orthorhombic RbO(011)/GaSe(0001) (P-6m2) by r²SCAN+rVV10 with HSE06 band edges => band offset VBM(RbO) − VBM(GaSe) 0.823 eV, band offset CBM(RbO) − CBM(GaSe) 2.54 eV